First-principles data

tetragonal ZnBe2N2 (I-4m2, tetragonal) was studied in hybrid DFT (HSE06), where its computed least direct gap equals 3.60 eV. hexagonal LaSBr (lanthanum sulfide bromide) (P63mc, hexagonal) was studied in hybrid DFT (HSE06), where its computed least direct gap equals 4.49 eV. Within hybrid DFT (HSE06), tetragonal InGaF4 (P4/mbm, tetragonal) is found to have a computed least direct gap of 4.03 eV. Within DFT (PBE), monoclinic Cs3EuAlTe4 (C2, monoclinic) is found to have a computed least direct gap of 0.42 eV. Within DFT (r2SCAN), Ba2FeSbO6 (P3m1) is found to have a computed least direct gap of 0.71 eV. Within hybrid DFT (HSE06), Mg3CdS4 (P63mc) is found to have a computed least direct gap of 3.83 eV, a density of 2.79 g/cm³ and an energy above competing phases of 10 meV/atom. Within PBE0, rock-salt CsF (Fm-3m) is found to have a computed least direct gap of 8.29 eV and a density of 4.52 g/cm³. Experiment gives it a density of 4.627 g/cm³ (NaCl structure). Within hybrid DFT (HSE06), Na2TlGaSe4 (I-4) is found to have a computed least direct gap of 2.00 eV. rhombohedral LiCr3TeO8 (R3m, rhombohedral) was studied in r2SCAN+U, where its computed least direct gap equals 2.07 eV. tetragonal Rb2MgMnF6 (P4/mmm, tetragonal) was studied in r2SCAN+U, where its computed least direct gap equals 5.12 eV. Within hybrid DFT (HSE06), cubic Cs3VSe4 (I-43m, cubic) is found to have a computed least direct gap of 2.33 eV. Within hybrid DFT (HSE06), half-Heusler ScNiSb is found to have a computed least direct gap of 1.55 eV. rock-salt lanthanum nitride was studied in r2SCANh, where its computed least direct gap equals 0.75 eV and its density equals 6.82 g/cm³. Experiment gives it a density of 6.813 g/cm³ (X-ray). monoclinic Hf2Br6Cl (C2, monoclinic) was studied in hybrid DFT (HSE06), where its computed least direct gap equals 1.70 eV. Within HSEsol, orthorhombic K2CuSb (Cmcm, orthorhombic) is found to have a computed least direct gap of 1.93 eV, a computed band gap with spin-orbit coupling of 1.70 eV, a density of 3.44 g/cm³ and an energy above competing phases of -18 meV/atom. cubic K6MgSi8 (Pa-3, cubic) was studied in hybrid DFT (HSE06), where its computed least direct gap equals 2.61 eV. monoclinic CsHg4BrCl4 (C2/m, monoclinic) was studied in hybrid DFT (HSE06), where its computed least direct gap equals 3.46 eV. Within hybrid DFT (HSE06), vacancy-ordered double perovskite rubidium hexabromotellurate is found to have a computed least direct gap of 2.72 eV. Within DFT (r2SCAN), orthorhombic Li2Pd5F12 (Immm, orthorhombic) is found to have a computed least direct gap of 1.31 eV. Within hybrid DFT (HSE06), orthorhombic Li2BeB2O5 (C2221, orthorhombic) is found to have a computed least direct gap of 9.16 eV. monoclinic LiGaSi2N4 (P21, monoclinic) was studied in hybrid DFT (HSE06), where its computed least direct gap equals 5.48 eV, its density equals 3.96 g/cm³ and its energy above competing phases equals 22 meV/atom. Within HSE06+D3, rutile manganese difluoride (P42/mnm, tetragonal) is found to have a computed least direct gap of 4.86 eV and a density of 3.97 g/cm³. When it is measured, the band gap is 9.0 eV (rutile) and the density is 3.926 g/cm³ (rutile, 293 K, bulk density). Within DFT (r2SCAN), rhombohedral SmZnPO (R-3m, rhombohedral) (remark: 4f levels left out) is found to have a computed least direct gap of 1.70 eV. monoclinic Na4CuGa5O10 (C2/m, monoclinic) (without spin polarization) was studied in DFT (r2SCAN), where its computed least direct gap equals 1.01 eV. orthorhombic ScCr2O3Cl3 (Pmmn, orthorhombic) was studied in r2SCAN+rVV10, where its computed least direct gap equals 1.86 eV. monoclinic SrAc2S4 (Cc, monoclinic) was studied in hybrid DFT (HSE06), where its computed least direct gap equals 3.33 eV. orthorhombic TlPaWO6 (Ima2, orthorhombic) was studied in DFT (r2SCAN), where its computed least direct gap equals 3.12 eV. rhombohedral LiAuCl2 (R-3m, rhombohedral) was studied in r2SCANh, where its computed least direct gap equals 4.44 eV and its density equals 5.31 g/cm³. rhombohedral B6S (R-3m, rhombohedral) was studied in hybrid DFT (HSE06), where its computed least direct gap equals 2.97 eV. Within r2SCAN+rVV10, orthorhombic CsLaCdTe3 (Cmcm, orthorhombic) is found to have a computed least direct gap of 2.11 eV. orthorhombic CaB2O4 (calcium metaborate) (Aea2, orthorhombic) was studied in DFT (r2SCAN), where its computed least direct gap equals 6.12 eV. rhombohedral TlHg2SbTe4 (R-3m, rhombohedral) was studied in hybrid DFT (HSE06), where its computed least direct gap equals 0.83 eV.